zinc blende gallium monophosphide (No. 216), Ga monovacancy paired with Si replacing Ga (VGa–SiGa), charge -1, spin 1/2, about C1 symmetry, nucleus: P with 4 Ga at 2.36 to 2.40 Å, 3.84 Å from the atom with the most spin
functional: PBEsol on HSE06 geometries
remark: the isotropic part lacks core polarization; in a test radical the isotropic part was over 25% off the all-electron value
isotropic ³¹P hyperfine coupling constant: 37.3 MHz
b(³¹P) (A∥ = a + 2b): 17.5 MHz